Computed values

At the PBEsol level, Na4LiI5 [R-3m] shows a computed VBM–CBM gap of 3.7 eV.
According to PBEsol, SiGeO₄ [P1] (P = 4 GPa) has a computed VBM–CBM gap of 4.3 eV.
At the r²SCAN level, Ta₂O₅ [Pmmn] (+3% axial strain along [010] at fixed cross-section) shows a computed VBM–CBM gap of 2.7 eV. In the lab, unstrained Ta2O5 (phase not stated) shows a band gap of 4.2 eV (300 K).
At the HLE16 level, SrGaAlS₄ [P4/nbm] shows a computed VBM–CBM gap of 3.3 eV.
According to HSE06, SnGe₂O₆ [Ima2] (at the lattice parameters of SnSi₂O₆) has a computed VBM–CBM gap of 4.5 eV.
At the LDA level, AlSiTe [R3̄m] (shear strain of +3% between the [11̄00] and [0001] directions) shows a computed VBM–CBM gap of 0.7 eV.
According to HSE06, LaNi₄Ga [Cmmm] has a computed VBM–CBM gap of 0.0 eV.
At the RS-DDH level, MgHg₂ZnTe₄ [P3m1] (shear strain of +1.12% between the [112̄0] and [0001] directions) shows a computed VBM–CBM gap of 0.7 eV.
According to HSE06, chalcopyrite ZnSnAs₂ [I4̄2d] ((001) biaxial strain, ε = +0.5%) has a computed VBM–CBM gap of 0.6 eV. In experiments on unstrained ZnSnAs2 (I-42d), the band gap is 0.7 eV.
At the optB86b-vdW level, MgZn5Te6 [P3m1] shows a computed VBM–CBM gap of 1.2 eV.
At the HSE12 level, Zn₂Ga₂O₅ [R3m] shows a computed VBM–CBM gap of 3.6 eV.
According to r²SCAN, ZrPdAuSn [F-43m] (on the lattice of ZrPdCuSn) has a computed VBM–CBM gap of 0.0 eV.
At the PBEsol level, Cs₃NbSe₃Te [R3m] shows a computed VBM–CBM gap of 1.9 eV.
At the HSE06 level, NbRu₂Pt [P4/mmm] (shear strain of +2.25% between the [100] and [001] directions) shows a computed VBM–CBM gap of 0.0 eV.
At the PBEsol+DMFT level, LaNiO₄ [P1̄] (uniaxial strain ε = +2% along [001]) shows a computed VBM–CBM gap of 1.6 eV.
According to rSCAN, L11 PdAg has a computed VBM–CBM gap of 0.0 eV.
According to HSE06+D3(BJ), HfPtSe2Te2 [Pm] has a computed VBM–CBM gap of 0.0 eV.
According to LDA, CdAs₂ [I4₁22] (uniaxial strain ε = -1.5% along [110]) has a computed VBM–CBM gap of 0.2 eV. In experiments on unstrained CdAs2 (I4122), the band gap is 1.0 eV (298 K).
At the HSE06 level, CaBeGe [F4̄3m] shows a computed VBM–CBM gap of 1.1 eV.
At the r²SCAN level, Ca4AuCu [I422] (+2% biaxial strain in the (001) plane) shows a computed VBM–CBM gap of 0.0 eV.
According to r²SCAN, HfGeO₄ [Cmmm] ((001) biaxial strain, ε = +1%) has a computed VBM–CBM gap of 2.2 eV.
At the OFR2 level, WRh [P4/mmm] shows a computed VBM–CBM gap of 0.0 eV. When WRh (phase not stated) is measured, the band gap is 0 eV (a metal, no gap).
At the HSE06 level, BeZn₃S₄ [P4̄3m] shows a computed VBM–CBM gap of 4.0 eV.
According to optB86b-vdW, NbW₃ [Immm] (P = 6 GPa) has a computed VBM–CBM gap of 0.0 eV.
According to WC, WMoAl₁₀ [P312] has a computed VBM–CBM gap of 0.0 eV.
According to vdW-DF-C09, Sn₃S₂Se₄ [Cm] has a computed VBM–CBM gap of 0.7 eV.
According to PBEsol, Na₂PbHgCl₆ [R3] (uniaxial strain ε = +1.5% along [11̄00]) has a computed VBM–CBM gap of 2.2 eV.
According to LDA, TiTaGaC [P3̄m1] has a computed VBM–CBM gap of 0.0 eV.
According to HSE12s, SiTe₂ [Ibam] has a computed VBM–CBM gap of 0.8 eV.
At the HSE06 level, PbO2 [I41/amd] shows a computed VBM–CBM gap of 0.7 eV. In the lab, PbO2 (β, P42/mnm) shows an optical gap of 1.7 eV.
At the HSE06 level, Hf₂InN [P6₃/mmc] shows a computed VBM–CBM gap of 0.0 eV.
At the WC level, ScAgGaSn [Pmmm] shows a computed VBM–CBM gap of 0.0 eV.